Computed values

r2SCAN run on Ba2TiSnO6 (space group Fm-3m), vanadium substitutional on Sn, sublattice concentration 1/4 finished: cell spin magnetic moment = 1 μ_B, maximum local spin moment = 0.929 μ_B
HSE06 run on ZnInAlTe4 (space group I-4), Pb substitutional on In (Pb_{In}), sublattice concentration 1/8 (remark: doubtful) finished: cell spin magnetic moment = 1 μ_B